Calculated properties

formula, space group, system, theory, result
GaAlTiLi, "Pmm2, no. 25", -, r2SCAN+SOC, density of states within about 0.4 eV of the Fermi level 0.360 states/eV per atom
Sn₆GaBa₂, "Fm-3m, no. 225", "aluminum-for-gallium substitution (Al(Ga)), 1 in 4", optB88-vdW, density of states within about 0.4 eV of the Fermi level 0.530 states/eV per atom
Ba2MgAl3Ge4, C222, "Cd substituting for Al (5-fold site), 1 in 9", r²SCAN, density of states within about 0.4 eV of the Fermi level 0.255 states/eV per atom
Sn₂InAl₂PtSr₃, "Amm2, no. 38", -, r²SCAN, density of states within about 0.4 eV of the Fermi level 0.421 states/eV per atom; energy of mixing from Sr3PtIn3Sn2 and Sr3PtAl3Sn2 in the P-62m structure 1.224 meV/atom
V₂NbWC₃, "Cm, no. 8", -, r²SCAN, density of states within about 0.4 eV of the Fermi level 0.516 states/eV per atom
6R-TaSe₂, -, "palladium-for-tantalum substitution (Pd(Ta)) (site 2 of 2), 1 in 8", optPBE-vdW, density of states within about 0.4 eV of the Fermi level 0.394 states/eV per atom
Cu₁₂PtNi, "P-1, no. 2", -, r²SCAN, density of states within about 0.4 eV of the Fermi level 0.402 states/eV per atom; energy of mixing from NiCu6 and PtCu6 in the C2/m structure -5.742 meV/atom
ZnPd₂Y₃, "P-3m1, no. 164", -, HSE06, density of states within about 0.4 eV of the Fermi level 0.532 states/eV per atom